First-principles data

Ga₃Li₃Te₂S₄ (space group I4̄2d, tetragonal) was studied in r2SCAN, where its misfit strain for the best simple symmetry-preserving match to GaAs(001) equals 3.9 %.